First-principles data

adsorbate-free buckled-dimer Si(100)-p(2×2) surface, recoil ejection of Si from the surface, kick along the outward normal to the Si atom, which has 4 Si-Si bonds to the surface and lies 1.46 Å below the highest atom, 1.18 nm² cell at 0 K, one trajectory after a recoil of 10.49 eV / r2SCAN molecular dynamics / pull-back force on Si at 6.46 fs 3.78 eV/Å / pull-back force on Si at 13.54 fs 3.42 eV/Å / pull-back force on Si at 20.03 fs 2.29 eV/Å / pull-back force on Si at 28.39 fs 1.55 eV/Å / pull-back force on Si at 37.37 fs 1.71 eV/Å / pull-back force on Si at 47.3 fs 1.99 eV/Å